Computed values

Compound, Space group, Case, Theory, Seebeck coefficient at 600 K (doping 1e+18 per cm³) [μV/K], Seebeck coefficient at 600 K (doping 1e+19 per cm³) [μV/K], Seebeck coefficient at 600 K (doping 1e+20 per cm³) [μV/K], Seebeck coefficient at 600 K (doping 1e+21 per cm³) [μV/K]
BaCaAl4O8, "P-31m, trigonal", holes, HSE06+SOC, 805, 607, 409, 217